Calculated properties

We ran HISS + transition-state theory with r²SCAN prefactors on H interstitial in 3:1:2 (In:Ga:Zn) amorphous In-Ga-Zn oxide (model 6 (168 atoms/cell)) (remark: a learned potential made the glass; the activation energy is too high, to judge by measurements; the highest saddle's energy is only estimated; corrected for the glass's own relaxation) and found that its log₁₀ D_q (cm² s⁻¹), q = +1, at 100 °C is -17.1, its log₁₀ D_q (cm² s⁻¹), q = +1, at 200 °C is -13.8, its log₁₀ D_q (cm² s⁻¹), q = +1, at 300 °C is -11.7 and its log₁₀ D_q (cm² s⁻¹), q = +1, at 400 °C is -10.2.
We ran HISS + transition-state theory with r²SCAN prefactors on oxygen vacancy in amorphous Ga–Zn–O (Ga:Zn = 1:5) (model 4 (150 atoms/cell)) (remark: a learned potential made the glass; not checked against measurements; the highest saddle's energy is only estimated) and found that its log10 D (cm²/s) at 100 °C, E_F at the CBM, with trapping in charge state 0 is -34.4, its log10 D (cm²/s) at 200 °C, E_F at the CBM, with trapping in charge state 0 is -27.1, its log10 D (cm²/s) at 300 °C, E_F at the CBM, with trapping in charge state 0 is -22.4 and its log10 D (cm²/s) at 400 °C, E_F at the CBM, with trapping in charge state 0 is -19.1.
When V_O defect in amorphous In-Ga-Zn oxide, In/Ga/Zn = 2/1/1 (model 4 (171 atoms/cell)) is calculated with HSE06 + transition-state theory with r²SCAN prefactors (remark: a learned potential made the glass; not checked against measurements; the highest saddle's energy is only estimated; corrected for the glass's own relaxation), the log₁₀ D_q (cm² s⁻¹), q = +2, at 100 °C is -16.4, the log₁₀ D_q (cm² s⁻¹), q = +2, at 200 °C is -13.3, the log₁₀ D_q (cm² s⁻¹), q = +2, at 300 °C is -11.3 and the log₁₀ D_q (cm² s⁻¹), q = +2, at 400 °C is -9.9.
We ran HSE06 (relaxed in HSE06) + transition-state theory with r²SCAN prefactors on amorphous gallium zinc oxide (Ga:Zn = 5:1 in atomic ratio) with interstitial hydrogen (model 6 (174 atoms/cell)) (remark: a learned potential made the glass; the activation energy is too high, to judge by measurements) and found that its log₁₀ D_q (cm² s⁻¹), q = +1, at 100 °C is -25.3, its log₁₀ D_q (cm² s⁻¹), q = +1, at 200 °C is -20.0, its log₁₀ D_q (cm² s⁻¹), q = +1, at 300 °C is -16.5 and its log₁₀ D_q (cm² s⁻¹), q = +1, at 400 °C is -14.0.
We ran HSE06 (relaxed in HSE06) + transition-state theory with r²SCAN prefactors on an O vacancy in amorphous Ga-Zn oxide (Ga:Zn = 2:1) (168-atom sample no. 8) (remark: a learned potential made the glass; not checked against measurements; the highest saddle's energy is only estimated; corrected for the glass's own relaxation) and found that its log₁₀ D_q (cm² s⁻¹), q = +2, at 100 °C is -21.5, its log₁₀ D_q (cm² s⁻¹), q = +2, at 200 °C is -17.4, its log₁₀ D_q (cm² s⁻¹), q = +2, at 300 °C is -14.7 and its log₁₀ D_q (cm² s⁻¹), q = +2, at 400 °C is -12.9.
We ran DD-PBE0 + transition-state theory with r²SCAN prefactors on oxygen vacancy, low-density amorphous InGaZnO₄, 5.53 g/cc (model 4 (168 atoms/cell)) (remark: a learned potential made the glass; not checked against measurements; the highest saddle's energy is only estimated; corrected for the glass's own relaxation) and found that its log10 D (cm²/s) at 100 °C, E_F at the CBM, with trapping in charge state 0 is -34.5, its log10 D (cm²/s) at 200 °C, E_F at the CBM, with trapping in charge state 0 is -27.3, its log10 D (cm²/s) at 300 °C, E_F at the CBM, with trapping in charge state 0 is -22.4 and its log10 D (cm²/s) at 400 °C, E_F at the CBM, with trapping in charge state 0 is -19.0.
We ran HISS + transition-state theory with r²SCAN prefactors on H interstitial in 1:1:2 (In:Ga:Zn) amorphous In-Ga-Zn oxide (model 5 (162 atoms/cell)) (remark: a learned potential made the glass; the activation energy is too high, to judge by measurements) and found that its log₁₀ D_q (cm² s⁻¹), q = +1, at 100 °C is -19.2, its log₁₀ D_q (cm² s⁻¹), q = +1, at 200 °C is -15.4, its log₁₀ D_q (cm² s⁻¹), q = +1, at 300 °C is -13.0 and its log₁₀ D_q (cm² s⁻¹), q = +1, at 400 °C is -11.3.
We ran r²SCAN + transition-state theory on V_O defect in amorphous In-Ga-Zn oxide, In/Ga/Zn = 2/1/3 (model 2 (162 atoms/cell)) (remark: a learned potential made the glass; not checked against measurements; corrected for the glass's own relaxation) and found that its log10 D (cm²/s) at 300 °C, E_F at the CBM, with trapping in charge state 0 is -7.7.
When V_O defect in amorphous In-Ga-Zn oxide, In/Ga/Zn = 1/3/2 (model 6 (168 atoms/cell)) is calculated with DD-PBE0 + transition-state theory with r²SCAN prefactors (remark: a learned potential made the glass; not checked against measurements), the log₁₀ D_q (cm² s⁻¹), q = +2, at 100 °C is -26.4, the log₁₀ D_q (cm² s⁻¹), q = +2, at 200 °C is -21.5, the log₁₀ D_q (cm² s⁻¹), q = +2, at 300 °C is -18.2 and the log₁₀ D_q (cm² s⁻¹), q = +2, at 400 °C is -15.9.
When V_O defect in amorphous In-Ga-Zn oxide, In/Ga/Zn = 4/2/3 (model 6 (168 atoms/cell)) is calculated with r²SCAN + transition-state theory (remark: a learned potential made the glass; not checked against measurements; corrected for the glass's own relaxation), the log₁₀ D_q (cm² s⁻¹), q = +2, at 100 °C is -19.9, the log₁₀ D_q (cm² s⁻¹), q = +2, at 200 °C is -16.1, the log₁₀ D_q (cm² s⁻¹), q = +2, at 300 °C is -13.6 and the log₁₀ D_q (cm² s⁻¹), q = +2, at 400 °C is -11.9.
When H interstitial in 5:1:3 (In:Ga:Zn) amorphous In-Ga-Zn oxide (model 3 (168 atoms/cell)) is calculated with DD-PBE0 + transition-state theory with r²SCAN prefactors (remark: a learned potential made the glass; the activation energy is too high, to judge by measurements), the log₁₀ D_q (cm² s⁻¹), q = +1, at 100 °C is -18.6, the log₁₀ D_q (cm² s⁻¹), q = +1, at 200 °C is -15.1, the log₁₀ D_q (cm² s⁻¹), q = +1, at 300 °C is -12.8 and the log₁₀ D_q (cm² s⁻¹), q = +1, at 400 °C is -11.2.
We ran HSE06 + transition-state theory with r²SCAN prefactors on interstitial H in amorphous In-Ga-Zn oxide (In:Ga:Zn = 1:4:1) (174-atom sample no. 6) (remark: a learned potential made the glass; the activation energy is too high, to judge by measurements) and found that its log10 D (cm²/s) at 100 °C, E_F at the CBM, with trapping in charge state -1 is -21.0, its log10 D (cm²/s) at 200 °C, E_F at the CBM, with trapping in charge state -1 is -16.7, its log10 D (cm²/s) at 300 °C, E_F at the CBM, with trapping in charge state -1 is -14.0 and its log10 D (cm²/s) at 400 °C, E_F at the CBM, with trapping in charge state -1 is -12.0.
We ran r²SCAN + transition-state theory on oxygen vacancy in amorphous In–Zn–O (In:Zn = 1:2) (averaged over samples) (remark: a learned potential made the glass; not checked against measurements) and found that its log₁₀ D_q (cm² s⁻¹), q = +2, at 100 °C is -17.3, its log₁₀ D_q (cm² s⁻¹), q = +2, at 200 °C is -13.9, its log₁₀ D_q (cm² s⁻¹), q = +2, at 300 °C is -11.8 and its log₁₀ D_q (cm² s⁻¹), q = +2, at 400 °C is -10.3.
We ran DD-PBE0 + transition-state theory with r²SCAN prefactors on interstitial H in amorphous In-Ga oxide (In:Ga = 2:1) (mean over samples) (remark: a learned potential made the glass; the activation energy is too high, to judge by measurements) and found that its log₁₀ D_q (cm² s⁻¹), q = +1, at 100 °C is -19.0, its log₁₀ D_q (cm² s⁻¹), q = +1, at 200 °C is -15.3, its log₁₀ D_q (cm² s⁻¹), q = +1, at 300 °C is -12.8 and its log₁₀ D_q (cm² s⁻¹), q = +1, at 400 °C is -11.1.
We ran HISS + transition-state theory with r²SCAN prefactors on oxygen vacancy in amorphous Ga–Zn–O (Ga:Zn = 1:1) (model 7 (162 atoms/cell)) (remark: a learned potential made the glass; not checked against measurements) and found that its log10 D (cm²/s) at 100 °C, E_F at the CBM, with trapping in charge state 0 is -38.4, its log10 D (cm²/s) at 200 °C, E_F at the CBM, with trapping in charge state 0 is -30.4, its log10 D (cm²/s) at 300 °C, E_F at the CBM, with trapping in charge state 0 is -25.2 and its log10 D (cm²/s) at 400 °C, E_F at the CBM, with trapping in charge state 0 is -21.5.
When an O vacancy in amorphous In-Ga oxide (In:Ga = 1:1) (180-atom sample no. 2) is calculated with HSE06 + transition-state theory with r²SCAN prefactors (remark: a learned potential made the glass; not checked against measurements; corrected for the glass's own relaxation), the log10 D (cm²/s) at 100 °C, E_F at the CBM, with trapping in charge state 0 is -17.6, the log10 D (cm²/s) at 200 °C, E_F at the CBM, with trapping in charge state 0 is -14.2, the log10 D (cm²/s) at 300 °C, E_F at the CBM, with trapping in charge state 0 is -12.0 and the log10 D (cm²/s) at 400 °C, E_F at the CBM, with trapping in charge state 0 is -10.5.
When V_O defect in amorphous In-Ga-Zn oxide, In/Ga/Zn = 5/1/6 (averaged over samples) is calculated with DD-PBE0 + transition-state theory with r²SCAN prefactors (remark: a learned potential made the glass; not checked against measurements), the log10 D (cm²/s) at 100 °C, E_F at the CBM, with trapping in charge state 0 is -18.6, the log10 D (cm²/s) at 200 °C, E_F at the CBM, with trapping in charge state 0 is -14.9, the log10 D (cm²/s) at 300 °C, E_F at the CBM, with trapping in charge state 0 is -12.5 and the log10 D (cm²/s) at 400 °C, E_F at the CBM, with trapping in charge state 0 is -10.9.
When H interstitial in 10:1:1 (In:Ga:Zn) amorphous In-Ga-Zn oxide (averaged over samples) is calculated with HSE06 (relaxed in HSE06) + transition-state theory with r²SCAN prefactors (remark: a learned potential made the glass; the activation energy is too high, to judge by measurements), the log10 D (cm²/s) at 100 °C, E_F at the CBM, with trapping in charge state -1 is -20.2, the log10 D (cm²/s) at 200 °C, E_F at the CBM, with trapping in charge state -1 is -16.2, the log10 D (cm²/s) at 300 °C, E_F at the CBM, with trapping in charge state -1 is -13.5 and the log10 D (cm²/s) at 400 °C, E_F at the CBM, with trapping in charge state -1 is -11.6.
We ran HSE06 + transition-state theory with r²SCAN prefactors on H interstitial in 1:3:6 (In:Ga:Zn) amorphous In-Ga-Zn oxide (model 1 (154 atoms/cell)) (remark: a learned potential made the glass; the activation energy is too high, to judge by measurements) and found that its log10 D (cm²/s) at 100 °C, E_F at the CBM, with trapping in charge state -1 is -17.6, its log10 D (cm²/s) at 200 °C, E_F at the CBM, with trapping in charge state -1 is -14.1, its log10 D (cm²/s) at 300 °C, E_F at the CBM, with trapping in charge state -1 is -11.9 and its log10 D (cm²/s) at 400 °C, E_F at the CBM, with trapping in charge state -1 is -10.4.
We ran HSE06 (relaxed in HSE06) + transition-state theory with r²SCAN prefactors on oxygen vacancy in amorphous In–Zn–O (In:Zn = 1:3) (model 4 (153 atoms/cell)) (remark: a learned potential made the glass; not checked against measurements) and found that its log₁₀ D_q (cm² s⁻¹), q = +2, at 100 °C is -17.9, its log₁₀ D_q (cm² s⁻¹), q = +2, at 200 °C is -14.7, its log₁₀ D_q (cm² s⁻¹), q = +2, at 300 °C is -12.7 and its log₁₀ D_q (cm² s⁻¹), q = +2, at 400 °C is -11.3.
When H interstitial in 2:3:1 (In:Ga:Zn) amorphous In-Ga-Zn oxide (model 8 (174 atoms/cell)) is calculated with HSE06 (relaxed in HSE06) + transition-state theory with r²SCAN prefactors (remark: a learned potential made the glass; the activation energy is too high, to judge by measurements), the log10 D (cm²/s) at 300 °C, E_F at the CBM, with trapping in charge state -1 is -12.9 and the log10 D (cm²/s) at 400 °C, E_F at the CBM, with trapping in charge state -1 is -11.2.
When amorphous indium gallium oxide (In:Ga = 1:5 in atomic ratio) with interstitial hydrogen (model 3 (180 atoms/cell)) is calculated with DD-PBE0 + transition-state theory with r²SCAN prefactors (remark: a learned potential made the glass; the activation energy is too high, to judge by measurements; the highest saddle's energy is only estimated), the log₁₀ D_q (cm² s⁻¹), q = +1, at 100 °C is -23.2, the log₁₀ D_q (cm² s⁻¹), q = +1, at 200 °C is -18.4, the log₁₀ D_q (cm² s⁻¹), q = +1, at 300 °C is -15.2 and the log₁₀ D_q (cm² s⁻¹), q = +1, at 400 °C is -13.0.
When H interstitial in 1:2:1 (In:Ga:Zn) amorphous In-Ga-Zn oxide (model 5 (171 atoms/cell)) is calculated with DD-PBE0 + transition-state theory with r²SCAN prefactors (remark: a learned potential made the glass; the activation energy is too high, to judge by measurements; the highest saddle's energy is only estimated), the log₁₀ D_q (cm² s⁻¹), q = +1, at 100 °C is -16.9, the log₁₀ D_q (cm² s⁻¹), q = +1, at 200 °C is -13.7, the log₁₀ D_q (cm² s⁻¹), q = +1, at 300 °C is -11.6 and the log₁₀ D_q (cm² s⁻¹), q = +1, at 400 °C is -10.2.
When V_O defect in amorphous In-Ga-Zn oxide, In/Ga/Zn = 3/1/1 (model 4 (168 atoms/cell)) is calculated with DD-PBE0 + transition-state theory with r²SCAN prefactors (remark: a learned potential made the glass; not checked against measurements; the highest saddle's energy is only estimated), the log₁₀ D_q (cm² s⁻¹), q = +2, at 100 °C is -17.8, the log₁₀ D_q (cm² s⁻¹), q = +2, at 200 °C is -14.4, the log₁₀ D_q (cm² s⁻¹), q = +2, at 300 °C is -12.2 and the log₁₀ D_q (cm² s⁻¹), q = +2, at 400 °C is -10.6.
We ran HSE06 (relaxed in HSE06) + transition-state theory with r²SCAN prefactors on V_O defect in amorphous In-Ga-Zn oxide, In/Ga/Zn = 1/1/4 (model 2 (156 atoms/cell)) (remark: a learned potential made the glass; not checked against measurements; corrected for the glass's own relaxation) and found that its log10 D (cm²/s) at 400 °C, E_F at the CBM, with trapping in charge state 0 is -10.7.
When oxygen vacancy in amorphous Ga–Zn–O (Ga:Zn = 1:2) (model 3 (156 atoms/cell)) is calculated with HSE06 + transition-state theory with r²SCAN prefactors (remark: a learned potential made the glass; not checked against measurements; corrected for the glass's own relaxation), the log₁₀ D_q (cm² s⁻¹), q = +2, at 100 °C is -18.3, the log₁₀ D_q (cm² s⁻¹), q = +2, at 200 °C is -14.6, the log₁₀ D_q (cm² s⁻¹), q = +2, at 300 °C is -12.3 and the log₁₀ D_q (cm² s⁻¹), q = +2, at 400 °C is -10.7.
We ran HSE06 + transition-state theory with r²SCAN prefactors on interstitial H in amorphous In-Zn oxide (In:Zn = 2:1) (mean over samples) (remark: a learned potential made the glass; the activation energy is too high, to judge by measurements) and found that its log10 D (cm²/s) at 100 °C, E_F at the CBM, with trapping in charge state -1 is -18.8, its log10 D (cm²/s) at 200 °C, E_F at the CBM, with trapping in charge state -1 is -15.1, its log10 D (cm²/s) at 300 °C, E_F at the CBM, with trapping in charge state -1 is -12.7 and its log10 D (cm²/s) at 400 °C, E_F at the CBM, with trapping in charge state -1 is -11.0.
When a-Ga₂O₃ with interstitial H (model 7 (180 atoms/cell)) is calculated with HSE06 + transition-state theory with r²SCAN prefactors (remark: a learned potential made the glass; the activation energy is too high, to judge by measurements), the log10 D (cm²/s) at 100 °C, E_F at the CBM, with trapping in charge state -1 is -21.5, the log10 D (cm²/s) at 200 °C, E_F at the CBM, with trapping in charge state -1 is -17.3, the log10 D (cm²/s) at 300 °C, E_F at the CBM, with trapping in charge state -1 is -14.4 and the log10 D (cm²/s) at 400 °C, E_F at the CBM, with trapping in charge state -1 is -12.4.
We ran HSE06 (relaxed in HSE06) + transition-state theory with r²SCAN prefactors on V_O defect in amorphous In-Ga-Zn oxide, In/Ga/Zn = 3/2/1 (model 1 (174 atoms/cell)) (remark: a learned potential made the glass; not checked against measurements) and found that its log10 D (cm²/s) at 100 °C, E_F at the CBM, with trapping in charge state 0 is -20.5, its log10 D (cm²/s) at 200 °C, E_F at the CBM, with trapping in charge state 0 is -16.2, its log10 D (cm²/s) at 300 °C, E_F at the CBM, with trapping in charge state 0 is -13.4 and its log10 D (cm²/s) at 400 °C, E_F at the CBM, with trapping in charge state 0 is -11.5.
We ran HSE06 + transition-state theory with r²SCAN prefactors on interstitial H in amorphous In-Ga oxide (In:Ga = 3:1) (180-atom sample no. 7) (remark: a learned potential made the glass; the activation energy is too high, to judge by measurements) and found that its log₁₀ D_q (cm² s⁻¹), q = +1, at 100 °C is -17.0, its log₁₀ D_q (cm² s⁻¹), q = +1, at 200 °C is -13.6, its log₁₀ D_q (cm² s⁻¹), q = +1, at 300 °C is -11.4 and its log₁₀ D_q (cm² s⁻¹), q = +1, at 400 °C is -9.9.
We ran HISS + transition-state theory with r²SCAN prefactors on H interstitial in 2:1:2 (In:Ga:Zn) amorphous In-Ga-Zn oxide (model 6 (161 atoms/cell)) (remark: a learned potential made the glass; the activation energy is too high, to judge by measurements) and found that its log₁₀ D_q (cm² s⁻¹), q = +1, at 100 °C is -21.5, its log₁₀ D_q (cm² s⁻¹), q = +1, at 200 °C is -17.3, its log₁₀ D_q (cm² s⁻¹), q = +1, at 300 °C is -14.6 and its log₁₀ D_q (cm² s⁻¹), q = +1, at 400 °C is -12.6.
We ran r²SCAN + transition-state theory on oxygen vacancy in amorphous In–Ga–O (In:Ga = 1:2) (model 1 (180 atoms/cell)) (remark: a learned potential made the glass; not checked against measurements; a lower path may be missing) and found that its log10 D (cm²/s) at 100 °C, E_F at the CBM, with trapping in charge state 0 is -16.0, its log10 D (cm²/s) at 200 °C, E_F at the CBM, with trapping in charge state 0 is -12.7, its log10 D (cm²/s) at 300 °C, E_F at the CBM, with trapping in charge state 0 is -10.5 and its log10 D (cm²/s) at 400 °C, E_F at the CBM, with trapping in charge state 0 is -9.0.